DFT results

Task: estimate the r²SCAN result for orthorhombic AuInGeSe<sub>3</sub> [Cmcm].
Answer: effective mass of holes in the b direction 0.29 m₀, hole eff. mass (a direction) 0.86 m₀ and hole mass parallel to the c-axis 1.1 m₀

Q: What does r²SCAN give for tetragonal intermetallic Ni<sub>5</sub>Ir [P4/mmm]?
A: The magnitude of m<sub>s</sub>(Ni) with SOC is 0.80 μ_B, the magnitude of m<sub>s</sub>(Ir) with SOC is 0.59 μ_B and the net μ<sub>spin</sub> (SOC) is 4.28 μB per formula unit.

Q: What does r²SCAN give for tetragonal intermetallic Sc<sub>2</sub>NiPt [P4/mmm]?
A: The reflection dip wavelength λ<sub>dip</sub> is 420 nm and the R<sub>min</sub> at the reflectivity dip is 30 %.

Q: What does r²SCAN give for cubic Sc<sub>2</sub>WH<sub>6</sub> (scandium tungsten hydride) [Fm-3m]?
A: The E(VB) − E(VB−1) is 0.00 eV.

Q: What does r2SCAN+rVV10 give for monoclinic C<sub>14</sub>H<sub>18</sub>Cl<sub>4</sub> [P2<sub>1</sub>/c]?
A: The C 2p orbital occupancy per atom is 3.1, the H 1s orbital occupancy per atom is 0.7, the occupied H 1s band center relative to the valence band maximum is -5.16 eV, the Cl 3p orbital occupancy per atom is 5.2 and the occupied Cl 3p band center relative to the valence band maximum is -2.33 eV.

Task: estimate the r2SCAN+U result for Sr8MgMn6O20 [P1].
Answer: electric field gradient V<sub>zz</sub> at Mg -1.27 ×10²¹ V/m², Mg-site field-gradient asymmetry parameter 0.82, magnitude of C<sub>Q</sub>(Mg) 6.13 MHz and position of the highest-frequency peak in the magnesium NQR spectrum 1.67 MHz

Task: estimate the r2SCAN+rVV10 result for monoclinic Sb<sub>2</sub>Se [P2<sub>1</sub>/m].
Answer: E<sub>f</sub> -0.1 eV per atom

Q: What does r2SCAN+U give for monoclinic HoMnTeO<sub>6</sub> [C2/c]?
A: The Mn-site m<sub>spin</sub> magnitude (incl. SOC, excl. 4f moments) is 3.36 μ_B.

Q: What does HSE give for monoclinic CrAmI<sub>6</sub> (chromium americium iodide) [C2/m]?
A: The calculated band gap E<sub>g</sub> is 1.2 eV.

Task: estimate the r2SCAN+U result for monoclinic ZnVSi<sub>2</sub>O<sub>6</sub> [C2/c].
Answer: E<sub>f</sub> -2.7 eV per atom

Task: estimate the r²SCAN result for tetragonal Au<sub>2</sub>Ge<sub>2</sub>Bi [I4/mmm].
Answer: calculated band gap including spin-orbit coupling 0.00 eV

Task: estimate the r²SCAN result for Rb3Pt2O4 [Cmcm].
Answer: E<sub>f</sub> -1.2 eV per atom

Task: estimate the r²SCAN result for CeRuIn [C2/m].
Answer: electric field gradient V<sub>zz</sub> at Ru 22.6 ×10²¹ V/m², Ru-site field-gradient asymmetry parameter 0.48, magnitude of C<sub>Q</sub>(Ru) 251 MHz, position of the highest-frequency peak in the ruthenium NQR spectrum 72.3 MHz, electric field gradient V<sub>zz</sub> at In 9.77 ×10²¹ V/m² and In-site field-gradient asymmetry parameter 0.47

Q: What does r²SCAN give for trigonal CaBiRuO<sub>6</sub> (calcium bismuth ruthenium oxide) [P-31c]?
A: The net magnetic moment μ is 0.0 Bohr magnetons per atom.

Q: What does r²SCAN give for orthorhombic PuRuB<sub>2</sub> (plutonium ruthenium boride) [Pnma]?
A: The magnitude of C<sub>Q</sub>(B) is 0.354 MHz and the position of the highest-frequency peak in the boron NQR spectrum is 0.184 MHz.

Task: estimate the r2SCAN shifted to the HSE06 gap + SOC result for Cs4Pb3F10 [I4/mmm].
Answer: direct absorption onset at α = 1 μm⁻¹ 3.09 eV, calculated offset of the absorption onset above the band gap 0.00 eV, direct absorption onset at α = 10 μm⁻¹ 4.54 eV, α<sub>dir</sub>(589 nm) 0.00 per μm and theoretical maximum power conversion efficiency of a 0.5 μm thick solar cell from direct absorption 3.4 %

Task: estimate the r²SCAN result for monoclinic Cu<sub>2</sub>PdSe<sub>3</sub> (copper palladium selenide) [C2/m].
Answer: ratio of absorption cross-section to particle volume for a small sphere suspended in water at wavelengths of 400 to 700 nm 35 μm²/μm³ and ratio of absorption cross-section to particle volume for a small sphere suspended in water at wavelengths of 700 to 1350 nm 7.7 μm²/μm³

Q: What does r²SCAN give for ZnInGa [C2/m]?
A: The spectral reflectance R(λ) at 450 nm is 85 %, the spectral reflectance R(λ) at 550 nm is 84 %, the spectral reflectance R(λ) at 633 nm is 83 % and the spectral reflectance R(λ) at 650 nm is 83 %.

Task: estimate the r2SCAN+U result for monoclinic Mg<sub>5</sub>VO<sub>6</sub> (magnesium vanadium oxide) [C2/m].
Answer: stiffness coefficient c<sub>11</sub> 346 GPa, stiffness coefficient c<sub>12</sub> 86.0 GPa, stiffness coefficient c<sub>13</sub> 79.3 GPa, stiffness coefficient c<sub>22</sub> 345 GPa, stiffness coefficient c<sub>23</sub> 79.0 GPa and stiffness coefficient c<sub>33</sub> 351 GPa

Task: estimate the r²SCAN result for tetragonal intermetallic Y<sub>4</sub>HfRh<sub>5</sub> [P4/mmm].
Answer: stiffness coefficient c<sub>11</sub> 175 GPa, stiffness coefficient c<sub>12</sub> 98.9 GPa, stiffness coefficient c<sub>13</sub> 111 GPa, stiffness coefficient c<sub>33</sub> 161 GPa, stiffness coefficient c<sub>44</sub> 41.3 GPa and stiffness coefficient c<sub>66</sub> 40.0 GPa

Q: What does r²SCAN give for orthorhombic Hf<sub>8</sub>RuTe<sub>6</sub> (hafnium ruthenium telluride) [Pmmn]?
A: The Hf–Ru nearest-neighbor distance is 2.63 Å and the Hf–Te nearest-neighbor distance is 2.85 Å.

Task: estimate the r2SCAN+rVV10 result for BaLaAgS3 [C2/m].
Answer: E<sub>f</sub> -1.9 eV per atom

Q: What does r²SCAN give for cubic intermetallic Ca<sub>12</sub>MgCu<sub>6</sub> [Im-3]?
A: The average net Bader charge per Ca atom is 1.16 e, the average net Bader charge per Mg atom is -3.07 e and the average net Bader charge per Cu atom is -1.82 e.

Q: What does r2SCAN+rVV10 give for monoclinic CsRb<sub>2</sub>BP<sub>2</sub> [C2/c]?
A: The average volume per atom is 33 A^3/atom.

Q: What does r²SCAN give for rhombohedral intermetallic Nb<sub>2</sub>MnGa<sub>3</sub> [R-3m]?
A: The Mn–Ga nearest-neighbor distance is 2.51 Å and the Nb–Ga nearest-neighbor distance is 2.94 Å.

Task: estimate the r2SCAN shifted to the HSE06 gap result for BaBi2Nb2O9 [I4/mmm].
Answer: n(0) 2.34, clamped-ion dielectric permittivity ε(∞) 5.46, index of refraction at 589 nm 2.42, birefringence in the long-wavelength limit 0.046, birefringence at 589 nm 0.051 and Abbe value 22

Task: estimate the r²SCAN result for Sr2Au3 [R-3m].
Answer: E<sub>f</sub> -0.8 eV per atom

Task: estimate the r2SCAN+rVV10 result for tetragonal In<sub>4</sub>SnTe<sub>3</sub> (indium tin telluride) [I4/mcm].
Answer: mean Bader atomic volume of indium 25.9 Å³, mean Bader atomic volume of tin 25.3 Å³ and mean Bader atomic volume of tellurium 36.6 Å³

Q: What does r2SCAN+rVV10 give for orthorhombic Y<sub>4</sub>BCl<sub>6</sub> [Pbam]?
A: The resistivity × MFP, worst axis is 323 ×10⁻¹⁶ Ω m².

Q: What does r²SCAN give for orthorhombic intermetallic Ba<sub>3</sub>Cu<sub>2</sub>In<sub>9</sub> [Immm]?
A: The hyperbolic bandwidth is 0.00 eV and the average interband dielectric loss factor ε″ over the 800–2500 nm band is 45.

Q: What does r2SCAN + SOC give for tetragonal intermetallic FePd<sub>14</sub>Al [P4/mmm]?
A: The MAE density is -0.31 MJ/m³, the magneto-crystalline anisotropy energy E<sub>MCA</sub> is -0.46 meV per magnetic atom and the spin-only magnetisation is 0.32 T.

Task: estimate the r²SCAN result for the 119Sn Mössbauer spectrum of Sr2Zn4GaSn3 [P-4m2].
Answer: mean isomer shift δ with respect to CaSnO<sub>3</sub> or SnO<sub>2</sub> 1.87 mm/s